First-principles data

DFT-r2SCAN gives AlCoBa2 [R3m] a single-crystal elastic constant C13 of 4.52 GPa, a single-crystal elastic constant C33 of 24.94 GPa, a single-crystal elastic constant C44 of 1.24 GPa, a Poisson's ratio (Hill) of 0.396, an aggregate compressional wave velocity VP of 2.250 km s⁻¹ and a transverse wave speed cT in a polycrystalline solid of 0.934 km s⁻¹.
DFT (LDA) gives VSnS2Se2 [P-3m1] a single-crystal elastic constant C13 of 19.26 GPa, a single-crystal elastic constant C33 of 39.78 GPa, a single-crystal elastic constant C44 of 15.66 GPa, a highest spin magnetic moment among all atomic sites of 0.780 μ_B, a MCA energy density (+ easy axis, − easy plane) of -0.231 MJ/m³ and a mL (most magnetic element) of -0.005 μ_B.